We ran LDA on rescaled PBEsol geometries on the step along [01-1] (that of faces tilted towards (111)) on the (211) surface of W (space group #229) (unreconstructed, one layer high, from the vicinal (533) surface with terraces 14.6 Å wide) (remark: rough, as it depends on the slab's thickness; such dipoles came out smaller than the few measured ones) and found that its step-induced dipole moment μ per edge repeat (μ > 0 lowers the work function) is 0.160 D.

When the open step along [11-2] on the (111) surface of NiSi₂ (fluorite structure, unreconstructed, terrace ending in a whole Si-Ni-Si layer, one layer high, from the vicinal (375) surface with terraces 9.5 Å wide, lowest-energy edge termination in PBEsol at midway chemical potentials, whose least coordinated atom is Si with 5 neighbours, with 1 more Si atom per period than the crystal and its terraces would have) is calculated with GGA-PBEsol (remark: such dipoles came out smaller than the few measured ones), the step-induced dipole moment μ per edge repeat (μ > 0 lowers the work function) is -0.279 D.

When the step along [010] on the (100) surface of Co (space group #225) (unreconstructed, one layer high, from the vicinal (301) surface with terraces 5.2 Å wide) is calculated with RPBE on rescaled PBEsol geometries (remark: such dipoles came out smaller than the few measured ones), the step-induced dipole moment μ per edge repeat (μ > 0 lowers the work function) is 0.123 D.

We ran LDA on rescaled PBEsol geometries on the open step along [11-2] on the N-ended (111) surface of TiN (space group Fm-3m) (unreconstructed, one layer high, from the vicinal (7 11 9) surface with terraces 13.4 Å wide, lowest-energy edge termination in PBEsol at midway chemical potentials, whose least coordinated atom is N with 3 neighbours, with 1 fewer N atom per period than the crystal and its terraces would have) (remark: such dipoles came out smaller than the few measured ones) and found that its step-induced dipole moment μ per edge repeat (μ > 0 lowers the work function) is 2.484 D.